Simulation summary

crystal  space group  case  method  result  experiment
orthorhombic perovskite O₃VYb  -  -  DFT (r2SCAN)  formation enthalpy -3.15 eV per atom  -
Sc8C3N  R-3m  -  DFT (r2SCAN)  calculated E_gap 0.00 eV  -
CuGaMnSe₃  Cc, No. 9  -  DFT (r2SCAN)  maximum local moment m_max 4.23 μ_B; spontaneous magnetization 0.00 T; energy change from FM to the most stable non-FM ordering -47 meV per magnetic atom  -
BaBi₂O₆  P-31m, No. 162  -  hybrid DFT (HSE06)  calculated E_gap 2.85 eV  band gap = 1.93 eV (PbSb2O6 type)
B₄HfTa  P6/mmm, No. 191  -  DFT (r2SCAN)  shear modulus μ 236 GPa; elastic modulus 554 GPa  -
CrGeO4  Cmmm  -  DFT (r2SCAN)  maximum local moment m_max 1.77 μ_B; spontaneous magnetization 0.41 T; energy change from FM to the most stable non-FM ordering 13 meV per magnetic atom  -
B1 NSc  -  -  AMSET without the carriers' screening of phonons (r2SCAN's bands fitted to HSE06's, with spin-orbit coupling)  ratio of POP to total scattering rate for holes in the pristine crystal at T = 600 K 98 %; AMSET peak σS² along the most favorable axis divided by σS² along the least favorable axis at equal p-type doping and 600 K 1.0; p-type PF_max (AMSET, best axis, 600 K) 15.6 μW/(cm K²); AMSET electrical conductivity at 600 K for a hole concentration of 10¹⁹ cm⁻³ 68 S/cm; μp from AMSET at 600 K and 10¹⁹ holes/cm³ 43 cm²/Vs  -
tetragonal Mo₅Si₃  I4/mcm, No. 140  -  r2SCAN, from the Fermi surface  mean intraband plasma frequency 3.41 eV  -
Nd₄SbTe₃  I4/mmm, No. 139  -  DFT (r2SCAN)  shear modulus μ 29 GPa; elastic modulus 74 GPa  -
AlAsO3  Pnma  temperature: 300  DFT (r2SCAN)  r2SCAN Boltzmann-transport lattice thermal conductivity κl along the best-conducting direction at room temperature 5.82 W/(m·K); direction-averaged phonon thermal conductivity of the isotopically pure crystal at room temperature from the Boltzmann transport equation with r2SCAN 5.45 W/(m·K); fractional four-phonon contribution to the inverse lifetime of heat-carrying phonons at room temperature from Boltzmann transport theory at the r2SCAN level 6.7 %; phonon mean free path at which the normalized cumulative κL reaches 0.5 (BTE with r2SCAN, T = 300 K) 28.1 nm; κL along a at room temperature (BTE, r2SCAN) 5.54 W/(m·K); b-axis κl at room temperature obtained by solving the BTE with the r²SCAN functional 5.82 W/(m·K)  -
Sc2MoO6  P42/mnm  -  r2SCANh  formation enthalpy -3.06 eV per atom  -
CdMgSeTe  R3m, No. 160  -  r2SCAN+rVV10  κL along a at room temperature (BTE, r2SCAN) 7.05 W/(m·K); b-axis κl at room temperature obtained by solving the BTE with the r²SCAN functional 7.05 W/(m·K); κL,c(300 K) from DFT (r2SCAN) + phonon BTE 5.53 W/(m·K); phonon mean free path at which the normalized cumulative κL reaches 0.5 (BTE with r2SCAN, T = 300 K) 48.6 nm; direction-averaged phonon thermal conductivity of the isotopically pure crystal at room temperature from the Boltzmann transport equation with r2SCAN 6.73 W/(m·K); fractional four-phonon contribution to the inverse lifetime of heat-carrying phonons at room temperature from Boltzmann transport theory at the r2SCAN level 24.3 %  -